DFT results

1. Na2ZnTaO4 (P-6m2, no. 187), neutral Na_Zn defect, cell size N_atoms = 32: DFT-r2SCAN mean radial displacement of the defect's first coordination shell (positive outward) 0.171 Å, largest displacement of a host atom 0.171 Å
2. YPbPS, film with its surfaces parallel to the (110) planes, ~12 Å thick, indexed on the ordered crystal's axes, outermost Y replaced by Bi: revPBE E_vac − E_F 3.44 eV